Simulation summary

With DD-r2SCAN, we obtain for nitrogen at the oxygen position (NO) in bixbyite In2O3 (Ia-3, cubic) (net spin 1 μB at charge +2 and 0 μB at charge +1) (remark: one charge is never the lowest (negative U)) a mass-weighted displacement ΔQ between the charge states (+2/+1) of 3.09 amu^½ Å and a largest displacement of an atom between the charge states (+2/+1) of 0.23 Å.